{"compound": "orthorhombic SrCaAuAl", "space_group": "Amm2, No. 38", "method": "OFR2", "calculated band gap [eV]": 0.0}
{"compound": "tetragonal MnRh5Cu2", "space_group": "I4/mmm, No. 139", "method": "PBEsol+DMFT", "calculated band gap [eV]": 0.0}